crystal & space group & case & functional & remark & surface energy γ [J/m^2] \\
\hline
Sn$_{3}$GeO$_{8}$ & Immm, #71 & (001) slab & r2SCAN meta-GGA & - & 1.21 \\
thallium iron chloride (TlFe$_{2}$Cl$_{6}$) & C2/c, #15 & (110) slab & r2SCAN meta-GGA & - & 0.06 \\
strontium indium fluoride (Sr$_{2}$InF$_{7}$) & P2$_{1}$/c, #14 & (130) slab & r2SCAN meta-GGA & - & 0.53 \\
Pb$_{2}$Sb$_{2}$O$_{7}$ & Ima2, #46 & (101) slab & r2SCAN meta-GGA & may be polar & 1.09 \\
BaCa2UN4 & Fmm2 & (001) surface & r2SCAN meta-GGA & - & 0.93 \\
lithium lanthanum copper oxide (LiLa$_{4}$CuO$_{8}$) & Cmmm, #65 & (131) slab & r2SCAN meta-GGA & - & 1.00 \\
AgIn5S8 & F-43m & (310) surface & r2SCAN+rVV10 & perhaps lowered by a distortion & 0.65 \\
Fe$_{3}$Zn$_{10}$ intermetallic & Fmm2, #42 & (100) slab & r2SCAN meta-GGA & - & 1.30 \\